At the HSE06 level, GeTcO4 (Cmmm, No. 65) shows a cell volume per atom of 10 Å³/atom.

According to r2SCANh, alpha-B2O3 (P3121, No. 152) has a calculated band-gap energy of 8.4 eV. In the lab, it shows a band gap of 9.0 eV (α, hexagonal).

At the r2SCAN+rVV10 level, Sn2Sc2O5 (R-3m, No. 166) shows a cell volume per atom of 14 Å³/atom.

According to r2SCAN, Li7O2 (Pmmn, No. 59) has a net magnetization of 0.0 Bohr magnetons per atom.

According to r2SCAN+U, SrMn7O8 (P21) has a calculated band-gap energy of 1.2 eV.

According to r2SCAN, Ti2PtO6 (P2/m, No. 10) has a formation energy of -2.4 eV per atom.

At the r2SCAN level, Zn2Co (Fm-3m, No. 225) (NM calculation) shows a ρ_calc of 7.30 g/cm^3, an E_coh of 2.16 eV per atom and an electronic DOS g(E_F) of 0.548 per eV per atom.

At the G₀W₀@HSE06 with spin-orbit coupling level, Au2CaSrAs2 (Pnnm, No. 58) (start: HSE06) shows an energy margin of the class assignment at the G0W0 level of 0.85 eV, an E_inv (G0W0, negative for inverted bands) of -0.85 eV and a lasting inversion energy from one-shot GW of -0.85 eV.

According to r2SCAN, FeSi3 (Cmcm) has a ρ_calc of 4.39 g/cm^3, a decomposition energy (negative if stable) of 125 meV per atom, an E_coh of 4.76 eV per atom and an electronic DOS g(E_F) of 0.28 per eV per atom.

At the r2SCAN+rVV10 level, FeBi2Te5 (P21/c, No. 14) shows a cell volume per atom of 33 Å³/atom.

According to r2SCAN+rVV10, GaCsO2 (I-42d, No. 122) has a modulus of rigidity (G) of 32 GPa and a Young's modulus E of 84 GPa.

According to r2SCAN+U, Mn2NiO6 (Pnnm, No. 58) has a ρ_calc of 5.43 g/cm^3.